We ran Stillinger-Weber (force field) on trigonal Zn2SSe (space group P3m1, #156) (under biaxial strain of -1.5% in the (0001) plane) and found that its energy relative to the unstrained cell is 4.354 meV/atom and its mean in-plane stress, positive in tension is -2.241 GPa.
We ran DFT-PBEsol on CuO2 (space group Fd-3m) (+2% biaxial strain in the (001) plane, other dimensions held) and found that its magnetic moment is 0.00 μB/atom.